Computed values

[LDA] triclinic NbSn2PtTe2Se6 [No. 2] (remark: doubtful: it includes the strain energy of another functional's geometry): mixing enthalpy with respect to P2/m NbSn2PtTe8 and P2/m NbSn2PtSe8 = 7.500 meV per atom